DFT results

Formula, Space group, Case, Method, Result
(001)-oriented La3Pt2Cu4 surface, C2/m, 8.0 Å slab, MACE-MPA-0 (machine-learned potential), γ_surf 0.81 J/m^2
Hf3ZrTi4Al6, Imm2, -, r2SCAN meta-GGA, enthalpy of formation -0.47 eV per atom
LiHg2TlS4, I-42m, "Au_Hg center, on 1 of 8 sublattice sites", r2SCAN meta-GGA, theoretical energy of the lowest unoccupied state relative to the highest occupied state 0.000 eV
(001)-oriented Cu2Al surface, I41/amd, 5.6 Å slab, r2SCAN meta-GGA, γ_surf 1.62 J/m^2